Relaxed structures from a DFT study of the As vacancy at the Ga core of the Lomer edge dislocation in GaAs (F-43m)

They can include metastable forms and reference structures, such as a clean host or a free molecule. Learned potentials proposed many of the starting structures, and made any amorphous part.

The defect in the dipole's cell (As279Ga280, charge +3), relaxed in r2SCAN:
559
Lattice="19.9079 -20.1493 -2.0116 19.9108 20.1493 1.9971 0 0 16.0337" pbc="T T T"
Ga 12.389 -1.4 -0.083
Ga 19.958 -18.004 -0.003
As 22.058 -16.57 -0.001
As 18.079 -16.513 -0.006
Ga 20.441 -12.253 -0.003
Ga 24.44 -12.288 0.003
Ga 16.539 -12.143 -0.005
Ga 12.631 -11.995 -0.008
As 26.511 -10.88 0
As 18.527 -10.757 -0.004
As 22.455 -10.82 -0.002
As 10.612 -10.693 -0.011
As 14.626 -10.677 -0.005
Ga 8.606 -6.767 -0.045
Ga 12.583 -6.681 0.018
Ga 16.488 -6.565 0.001
Ga 20.362 -6.482 -0.002
Ga 24.373 -6.47 -0.003
Ga 28.466 -6.374 -0.004
Ga 32.584 -6.373 -0.005
As 10.551 -5.396 0.005
As 6.747 -5.265 -0.037
As 14.469 -5.216 -0.008
As 18.335 -5.036 -0.004
As 22.305 -5.029 -0.004
As 26.349 -4.976 -0.006
As 34.701 -4.974 -0.008
As 30.525 -4.854 -0.008
Ga 5.574 -0.83 0.003
Ga 15.736 -0.823 -0.018
Ga 1.562 -0.748 0.003
Ga 19.698 -0.749 -0.009
Ga 23.726 -0.704 -0.008
Ga 37.338 -0.701 -0.011
Ga 27.819 -0.626 -0.009
Ga 33.239 -0.624 -0.01
As 7.893 0.361 0.143
Ga 8.771 -1.946 0.465
Ga 7.071 -3.897 1.933
Ga 10.146 -3.927 1.879
As 19.564 -19.408 1.997
Ga 18.292 -15.097 1.999
Ga 22.263 -15.144 2.004
As 20.331 -13.677 2
As 24.356 -13.748 2.006
As 16.473 -13.52 1.998
Ga 10.602 -9.36 1.994
Ga 18.525 -9.365 1.999
Ga 22.455 -9.373 2.002
Ga 26.499 -9.388 2.004
Ga 30.524 -9.389 2.003
Ga 14.615 -9.337 2.002
As 8.594 -8.043 1.997
As 12.597 -8.021 2.005
As 16.562 -7.934 1.997
As 20.463 -7.905 2
As 24.458 -7.93 2.001
As 28.508 -7.871 2.001
Ga 14.238 -3.858 1.981
Ga 18.089 -3.632 1.998
Ga 22.098 -3.601 1.998
Ga 26.208 -3.523 1.998
Ga 34.849 -3.521 1.995
Ga 30.527 -3.365 1.997
As 12.121 -2.519 1.999
As 5.322 -2.24 2.011
As 15.981 -2.209 2.001
As 19.986 -2.154 1.998
As 24.031 -2.123 1.997
As 37.033 -2.121 1.993
As 28.215 -2.029 1.996
As 32.842 -2.027 1.994
Ga 13.015 1.969 2.043
Ga 4.073 2.1 2.015
Ga 17.171 2.111 2.005
Ga 21.187 2.143 1.997
Ga 25.127 2.197 1.995
Ga 35.93 2.201 1.991
Ga 28.794 2.672 1.99
Ga 32.261 2.675 1.99
As 10.618 3.141 2.028
As 6.27 3.454 2.017
As 14.981 3.485 2.002
As 19.093 3.588 1.998
As 23.065 3.631 1.995
As 26.769 3.923 1.99
As 34.286 3.925 1.99
As 30.527 4.27 1.989
Ga 8.605 7.737 2.015
Ga 12.631 7.739 2.011
Ga 16.706 7.871 2.002
Ga 20.699 7.896 1.997
Ga 24.59 7.99 1.992
Ga 28.507 8.15 1.988
As 10.617 9.256 2.01
As 14.631 9.273 2.005
As 18.689 9.335 2
As 22.612 9.39 1.995
As 26.499 9.451 1.988
Ga 24.625 13.563 2.005
Ga 16.768 13.681 2.004
Ga 20.772 13.665 2.002
As 18.836 15.123 2.002
As 22.798 15.108 1.998
Ga 8.227 1.922 2.05
Ga 12.518 -6.6 3.944
As 10.496 -5.251 3.93
Ga 19.952 -18.008 4.005
As 22.052 -16.573 4.004
As 18.076 -16.515 4.002
Ga 20.439 -12.254 4.005
Ga 24.438 -12.288 4.011
Ga 16.54 -12.144 4.003
Ga 12.629 -11.995 3.998
As 26.509 -10.88 4.009
As 18.525 -10.756 4.003
As 22.454 -10.821 4.006
As 10.612 -10.692 4
As 14.626 -10.679 4.001
Ga 8.62 -6.717 4.01
Ga 16.467 -6.552 3.985
Ga 20.355 -6.481 4.002
Ga 24.369 -6.47 4.004
Ga 28.464 -6.374 4.004
Ga 32.583 -6.373 4.002
As 6.783 -5.19 3.979
As 14.45 -5.195 3.988
As 18.327 -5.035 4
As 22.3 -5.029 4.002
As 26.347 -4.976 4.003
As 34.701 -4.974 4
As 30.524 -4.854 4.003
Ga 11.859 -1.182 4.048
Ga 5.541 -0.844 4.043
Ga 15.679 -0.806 4.016
Ga 1.546 -0.746 4.015
Ga 19.686 -0.744 4.003
Ga 23.722 -0.704 4.001
Ga 37.33 -0.702 3.997
Ga 27.817 -0.627 3.999
Ga 33.236 -0.625 3.997
As 7.702 0.548 4.04
As 13.492 0.566 4.012
As 3.688 0.686 4.008
As 17.549 0.703 4.002
As 21.577 0.741 3.999
As 25.618 0.81 3.999
As 35.436 0.812 3.994
As 29.283 1.336 3.995
As 31.771 1.338 3.994
Ga 10.617 4.675 4.035
Ga 6.422 4.912 4.024
Ga 14.826 4.929 4.012
Ga 18.881 5.012 4.004
Ga 22.846 5.044 4
Ga 26.677 5.291 3.995
Ga 34.375 5.294 3.994
Ga 30.526 5.565 3.994
As 8.584 6.229 4.022
As 12.652 6.231 4.017
As 16.794 6.417 4.006
As 20.813 6.475 4.002
As 24.663 6.618 3.996
As 28.514 6.823 3.994
As 32.536 6.824 3.992
Ga 14.64 10.763 4.01
Ga 18.683 10.778 4.005
Ga 22.604 10.777 4.001
Ga 26.507 10.783 3.996
As 16.681 12.222 4.007
As 20.673 12.244 4.003
As 24.57 12.202 4
As 12.631 12.28 4.01
Ga 23.081 16.496 4.003
Ga 19.06 16.55 4.005
As 21.19 17.993 4.006
Ga 9.469 -0.989 4.385
As 19.551 -19.401 6.011
Ga 18.291 -15.099 6.007
Ga 22.261 -15.148 6.012
As 20.33 -13.679 6.008
As 24.351 -13.746 6.017
As 16.473 -13.521 6.005
Ga 18.515 -9.356 6
Ga 22.455 -9.377 6.012
Ga 26.497 -9.39 6.013
Ga 30.523 -9.389 6.011
Ga 10.617 -9.348 5.998
Ga 14.589 -9.299 5.979
As 8.606 -8.038 6.01
As 12.574 -7.961 5.96
As 16.553 -7.918 5.992
As 20.462 -7.906 6.006
As 24.456 -7.931 6.009
As 28.507 -7.872 6.01
Ga 10.587 -4.017 6.01
Ga 6.806 -3.853 6.011
Ga 14.385 -3.85 6.008
Ga 18.16 -3.627 6.008
Ga 22.128 -3.6 6.007
Ga 26.218 -3.522 6.006
Ga 34.828 -3.52 6.004
Ga 30.524 -3.361 6.005
As 12.419 -2.512 6.013
As 5.094 -2.211 6.04
As 16.105 -2.206 6.009
As 20.042 -2.149 6.006
As 24.052 -2.121 6.005
As 36.992 -2.118 6.002
As 28.22 -2.027 6.004
As 32.828 -2.025 6.002
Ga 13.038 1.941 6.034
Ga 4.06 2.09 6.023
Ga 17.175 2.106 6.011
Ga 21.187 2.141 6.005
Ga 25.127 2.196 6.003
Ga 35.927 2.198 5.999
Ga 28.793 2.672 5.999
Ga 32.26 2.673 5.998
As 10.617 3.129 6.032
As 6.25 3.467 6.03
As 14.987 3.478 6.011
As 19.094 3.586 6.006
As 23.065 3.629 6.003
As 26.769 3.922 5.999
As 34.284 3.924 5.998
As 30.526 4.269 5.998
Ga 8.601 7.737 6.027
Ga 12.632 7.738 6.021
Ga 16.707 7.871 6.011
Ga 20.699 7.896 6.006
Ga 24.59 7.989 6.001
Ga 28.508 8.15 5.999
As 10.616 9.255 6.019
As 14.631 9.273 6.014
As 18.689 9.336 6.009
As 22.613 9.39 6.004
As 26.499 9.45 6.001
Ga 24.656 13.605 5.972
Ga 16.769 13.682 6.009
Ga 20.775 13.666 6.004
As 18.838 15.124 6.008
As 22.8 15.116 6.009
As 8.763 -2.504 6.112
Ga 8.206 1.944 6.085
Ga 19.948 -18.002 8.017
As 22.046 -16.565 8.021
As 18.072 -16.51 8.014
Ga 20.439 -12.253 8.011
Ga 24.445 -12.301 8.03
Ga 16.532 -12.13 7.999
Ga 12.634 -11.989 8.004
As 26.51 -10.883 8.02
As 18.526 -10.753 8.004
As 22.459 -10.828 8.019
As 10.618 -10.684 8.001
As 14.619 -10.657 7.986
Ga 8.625 -6.688 8.004
Ga 12.591 -6.673 8.001
Ga 16.495 -6.562 8.005
Ga 20.371 -6.484 8.01
Ga 24.378 -6.471 8.013
Ga 28.467 -6.374 8.013
Ga 32.58 -6.372 8.011
As 10.602 -5.365 8
As 6.729 -5.228 8.003
As 14.493 -5.22 8.004
As 18.353 -5.041 8.008
As 22.315 -5.031 8.011
As 26.353 -4.976 8.01
As 34.694 -4.974 8.008
As 30.524 -4.853 8.01
Ga 11.836 -1.212 8.024
Ga 5.537 -0.813 8.045
Ga 15.688 -0.812 8.014
Ga 1.529 -0.744 8.026
Ga 19.696 -0.745 8.011
Ga 23.729 -0.704 8.009
Ga 37.32 -0.702 8.007
Ga 27.82 -0.627 8.008
Ga 33.231 -0.625 8.006
As 13.486 0.541 8.018
As 3.67 0.7 8.03
As 17.558 0.702 8.011
As 21.585 0.742 8.009
As 25.622 0.811 8.008
As 35.43 0.815 8.004
As 29.284 1.337 8.005
As 31.77 1.339 8.004
Ga 10.617 4.665 8.037
Ga 6.415 4.917 8.042
Ga 14.827 4.925 8.017
Ga 18.882 5.01 8.01
Ga 22.847 5.043 8.007
Ga 26.678 5.291 8.004
Ga 34.374 5.295 8.001
Ga 30.527 5.565 8.003
As 8.584 6.226 8.03
As 12.652 6.227 8.023
As 16.794 6.416 8.014
As 20.814 6.474 8.009
As 24.663 6.618 8.005
As 28.515 6.823 8.003
As 32.536 6.825 8
Ga 14.642 10.765 8.017
Ga 18.688 10.783 8.011
Ga 22.623 10.799 7.995
Ga 26.507 10.8 7.998
As 16.683 12.224 8.014
As 24.587 12.238 7.987
As 12.631 12.28 8.019
As 20.678 12.25 8.01
Ga 22.958 16.517 8.022
Ga 19.005 16.55 8.015
As 21.086 18.004 8.016
Ga 9.407 -1.193 8.122
As 7.74 0.541 8.066
As 19.556 -19.403 10.02
Ga 18.289 -15.089 10.016
Ga 22.265 -15.144 10.028
As 24.37 -13.765 10.044
As 20.332 -13.674 10.02
As 16.47 -13.507 10.01
Ga 18.532 -9.366 10.012
Ga 22.46 -9.375 10.019
Ga 26.502 -9.39 10.022
Ga 30.525 -9.389 10.018
Ga 10.617 -9.348 10.005
Ga 14.623 -9.337 10.007
As 8.603 -8.038 9.998
As 12.617 -8.019 10.003
As 16.574 -7.938 10.005
As 20.472 -7.908 10.015
As 24.462 -7.931 10.018
As 28.51 -7.871 10.018
Ga 10.608 -4.029 10.004
Ga 6.829 -3.863 10.007
Ga 14.398 -3.859 10.008
Ga 18.172 -3.632 10.012
Ga 22.135 -3.602 10.014
Ga 26.222 -3.522 10.014
Ga 34.827 -3.521 10.012
Ga 30.525 -3.361 10.014
As 12.436 -2.521 10.006
As 5.11 -2.219 10.031
As 16.118 -2.214 10.01
As 20.051 -2.151 10.013
As 24.058 -2.121 10.014
As 36.991 -2.118 10.011
As 28.223 -2.027 10.013
As 32.827 -2.025 10.011
Ga 13.047 1.936 10.013
Ga 4.055 2.102 10.036
Ga 17.181 2.108 10.013
Ga 21.191 2.142 10.012
Ga 25.129 2.197 10.012
Ga 35.925 2.201 10.009
Ga 28.794 2.673 10.009
Ga 32.261 2.674 10.008
As 10.62 3.123 10.035
As 6.248 3.467 10.05
As 14.992 3.478 10.019
As 19.099 3.588 10.015
As 23.067 3.63 10.012
As 26.77 3.923 10.009
As 34.284 3.926 10.007
As 30.526 4.27 10.007
Ga 8.601 7.732 10.034
Ga 12.632 7.737 10.024
Ga 16.71 7.874 10.015
Ga 20.705 7.904 10.008
Ga 24.592 7.996 10.005
Ga 28.51 8.16 10.001
As 10.616 9.253 10.028
As 14.632 9.274 10.021
As 18.692 9.339 10.015
As 22.619 9.402 10.001
As 26.501 9.459 10.001
Ga 24.637 13.583 10.008
Ga 16.761 13.681 10.02
Ga 20.764 13.667 10.018
As 18.822 15.121 10.018
As 22.781 15.105 10.019
As 8.785 -2.519 10.096
Ga 8.203 1.941 10.056
Ga 19.96 -18.004 12.023
As 22.066 -16.574 12.03
As 18.081 -16.51 12.02
Ga 24.44 -12.288 12.032
Ga 20.44 -12.25 12.024
Ga 16.539 -12.138 12.021
Ga 12.636 -11.993 12.013
As 26.512 -10.881 12.027
As 18.527 -10.752 12.022
As 22.456 -10.819 12.025
As 10.618 -10.692 12.005
As 14.627 -10.67 12.02
Ga 8.624 -6.707 12
Ga 12.597 -6.689 12.013
Ga 16.51 -6.578 12.012
Ga 20.376 -6.486 12.019
Ga 24.38 -6.472 12.021
Ga 28.468 -6.374 12.021
Ga 32.582 -6.372 12.019
As 10.604 -5.386 11.992
As 6.729 -5.247 11.994
As 14.505 -5.242 11.998
As 18.358 -5.046 12.014
As 22.318 -5.032 12.019
As 26.355 -4.976 12.019
As 34.695 -4.974 12.017
As 30.525 -4.853 12.018
Ga 11.841 -1.195 11.972
Ga 5.534 -0.834 12.038
Ga 15.7 -0.817 12.005
Ga 1.535 -0.744 12.031
Ga 19.701 -0.746 12.016
Ga 23.731 -0.705 12.017
Ga 37.323 -0.701 12.015
Ga 27.821 -0.626 12.017
Ga 33.233 -0.624 12.015
As 13.499 0.543 12.013
As 3.679 0.695 12.038
As 17.562 0.703 12.016
As 21.587 0.743 12.017
As 25.623 0.811 12.017
As 35.432 0.816 12.014
As 29.285 1.337 12.013
As 31.771 1.339 12.012
Ga 10.62 4.665 12.027
Ga 14.832 4.933 12.016
Ga 18.886 5.015 12.016
Ga 22.848 5.045 12.014
Ga 26.68 5.295 12.01
Ga 34.378 5.298 12.01
Ga 30.529 5.57 12.009
As 8.588 6.221 12.042
As 12.655 6.229 12.03
As 16.799 6.421 12.021
As 20.818 6.481 12.015
As 24.664 6.62 12.008
As 28.517 6.829 12.006
As 32.541 6.829 12.005
Ga 14.64 10.764 12.025
Ga 18.683 10.781 12.022
Ga 22.608 10.783 12.012
Ga 26.506 10.799 12.005
As 16.679 12.222 12.024
As 20.67 12.245 12.02
As 24.565 12.211 12.009
As 12.631 12.28 12.027
Ga 19.004 16.55 12.023
Ga 22.965 16.518 12.022
As 21.088 18.001 12.025
Ga 9.415 -1.18 12.066
As 7.736 0.529 12.059
Ga 6.438 4.879 12.073
As 12.412 -2.601 13.917
As 19.578 -19.408 14.028
Ga 18.293 -15.095 14.025
Ga 22.266 -15.143 14.03
As 20.333 -13.676 14.027
As 24.36 -13.749 14.034
As 16.474 -13.518 14.024
Ga 10.617 -9.366 14.013
Ga 18.524 -9.361 14.028
Ga 22.456 -9.372 14.029
Ga 26.501 -9.388 14.03
Ga 30.525 -9.388 14.028
Ga 14.61 -9.327 14.03
As 8.599 -8.071 13.986
As 12.596 -8.006 14.031
As 16.562 -7.929 14.027
As 20.464 -7.904 14.027
As 24.459 -7.93 14.027
As 28.509 -7.87 14.026
Ga 10.572 -4.12 14.023
Ga 6.838 -3.9 13.991
Ga 14.433 -3.895 14
Ga 18.174 -3.639 14.017
Ga 22.133 -3.603 14.022
Ga 26.221 -3.522 14.022
Ga 34.833 -3.52 14.021
Ga 30.526 -3.361 14.022
As 5.136 -2.23 14.039
As 16.117 -2.213 14.01
As 20.047 -2.151 14.021
As 24.055 -2.121 14.023
As 37 -2.118 14.02
As 28.222 -2.027 14.022
As 32.832 -2.025 14.02
Ga 13.033 1.969 13.969
Ga 4.081 2.091 14.042
Ga 17.177 2.111 14.012
Ga 21.19 2.142 14.02
Ga 25.129 2.198 14.02
Ga 35.931 2.202 14.017
Ga 28.796 2.674 14.016
Ga 32.263 2.676 14.015
As 10.638 3.126 14.041
As 14.991 3.489 14.021
As 19.097 3.59 14.022
As 23.067 3.632 14.02
As 26.771 3.924 14.015
As 34.288 3.927 14.015
As 30.529 4.272 14.014
Ga 8.606 7.736 14.041
Ga 12.632 7.739 14.032
Ga 16.708 7.873 14.027
Ga 20.701 7.899 14.022
Ga 24.588 7.99 14.012
Ga 28.509 8.156 14.012
As 10.618 9.256 14.035
As 14.632 9.274 14.03
As 18.689 9.337 14.026
As 22.613 9.394 14.019
As 26.497 9.45 14.004
Ga 24.632 13.573 14.015
Ga 16.762 13.681 14.028
Ga 20.766 13.666 14.025
As 18.825 15.12 14.027
As 22.784 15.104 14.023
As 8.808 -2.531 14.121
Ga 8.286 1.829 14.08
As 6.309 3.397 14.097
As 13.53 0.645 16.02
As 3.712 0.69 16.047
As 17.57 0.717 16.027
As 21.583 0.743 16.027
As 25.62 0.81 16.026
As 35.443 0.813 16.021
As 29.286 1.337 16.02
As 31.774 1.339 16.02
Ga 10.625 4.669 16.045
Ga 14.825 4.931 16.03
Ga 18.882 5.012 16.027
Ga 22.847 5.045 16.024
Ga 26.678 5.293 16.019
Ga 34.376 5.297 16.02
Ga 30.528 5.567 16.018
As 8.588 6.225 16.046
As 12.653 6.232 16.039
As 16.794 6.417 16.03
As 20.814 6.475 16.026
As 24.663 6.62 16.019
As 28.515 6.825 16.016
As 32.537 6.828 16.017
Ga 14.641 10.764 16.035
Ga 18.685 10.781 16.031
Ga 22.61 10.783 16.026
Ga 26.498 10.779 16.01
As 16.682 12.223 16.033
As 20.675 12.246 16.029
As 24.572 12.211 16.022
As 12.632 12.281 16.036
Ga 19.015 16.549 16.03
Ga 22.981 16.513 16.025
As 21.105 18 16.032
Ga 6.425 4.91 16.053
